{"compound": "monoclinic Hf5S6Se4", "space_group": "C2/m", "method": "r2SCAN+rVV10", "hole eff. mass (directional harmonic avg.) [mₑ]": 0.322}
{"compound": "LaRhSi2", "space_group": "P21/m", "system": "neutral La vacancy, 32-atom cell, from the pure elements", "method": "GAM", "remark": "doubtful: it includes the strain energy of another functional's geometry", "formation energy [eV]": 3.6}
{"compound": "rhombohedral NiAu4Sn10", "space_group": "R-3m", "method": "SOGGA", "remark": "doubtful: it includes the strain energy of another functional's geometry", "ΔEf [eV per atom]": -0.2}
{"compound": "trigonal Ba5Ta3NbO15", "space_group": "P3m1", "method": "MACE-MPA-0 (machine-learned potential)", "polycrystalline shear wave velocity [km s⁻¹]": 2.763, "Debye characteristic temperature from elastic data [K]": 372.2}
{"compound": "tetragonal Nb8Ru (101)", "space_group": "I4/mmm", "system": "t_film = 12.3 Å", "method": "PBEsol", "calculated energy band gap [eV]": 0.0}
{"compound": "tetragonal La2Y2Ge2O", "space_group": "I4/mmm", "method": "PBEsol", "density of electronic states g(E) within roughly 0.4 eV on either side of the Fermi level [states/eV per atom]": 0.759}
{"compound": "tetragonal Hf6InAl", "space_group": "P4/mmm", "system": "neutral Vac(Hf) (next to 8 Hf and 4 In), 32-atom supercell", "method": "r2SCAN", "density of electronic states g(E) within roughly 0.4 eV on either side of the Fermi level [states/eV per atom]": 0.856}
{"compound": "LuSn2", "space_group": "Cmcm", "method": "PBEsol", "volume [Å^3/atom]": 24}
{"compound": "monoclinic Fr2Na3I5 (010)", "space_group": "C2/m", "system": "t_film = 4.9 Å", "method": "HSE06", "calculated energy band gap [eV]": 4.5}
{"compound": "L11 PdAg", "space_group": "R-3m", "system": "neutral Vac(Ag), Pd-rich case, periodic cell with 32 atoms", "method": "PBEsol", "formation energy [eV]": 1.2}
{"compound": "rhombohedral CsTlBr2", "space_group": "R-3m", "system": "neutral Cs(Tl), 28-atom supercell", "method": "DSH", "calculated largest energy gap near the Fermi level [eV]": 5.617, "calculated energy gap between occupied and unoccupied states [eV]": 5.617}
{"compound": "rhombohedral Sc4RhCu2Ga", "space_group": "R-3m", "method": "SG4", "remark": "doubtful: it includes the strain energy of another functional's geometry", "ΔEf [eV per atom]": -0.5}